formula	system	functional	remark	result
thermal ALD of Ir on Ir(111) from IrCp(CO)2, then chd	doses: 10 Pa for 2 s then 100 Pa for 10 s, with 5 s purges, chd: 1,3-cyclohexadiene	a mean-field microkinetic model on RPBE//rev-vdW-DF2 (worse than guessing on published processes)	this model missed its lab check; the precursor already loosens a ligand as it lands; the model has no sink for the precursor's carbon, so any that stays limits growth; no growth of Ir; that may be false, as this functional puts deposition too far uphill	net number of Ir atoms deposited per unit area per cycle at 100 °C 0.00 atoms/nm²; net number of Ir atoms deposited per unit area per cycle at 200 °C 0.00 atoms/nm²
two-step thermal ALD of IrSi on the Si termination of IrSi(011) (axis convention b < a < c) with the (C5H5)Ir(CO)2 half-cycle followed by the SiH3Cl half-cycle	doses: 10 Pa for 2 s then 100 Pa for 10 s, with 5 s purges	a mean-field microkinetic model on RPBE//rev-vdW-DF2 (worse than guessing on published processes)	this model missed its lab check; growth from the precursor alone may be false; the precursor already loosens a ligand as it lands; the model has no sink for the precursor's carbon, so any that stays limits growth; some by-products' volatility is assumed; no growth of IrSi; that may be false, as this functional puts deposition too far uphill; not yet steady	net number of Ir atoms deposited per unit area per cycle at 100 °C 0.00 atoms/nm²; net number of Si atoms deposited per unit area per cycle at 100 °C 0.00 atoms/nm²; net number of Ir atoms deposited per unit area per cycle at 200 °C 0.00 atoms/nm²; net number of Si atoms deposited per unit area per cycle at 200 °C 0.0089 atoms/nm²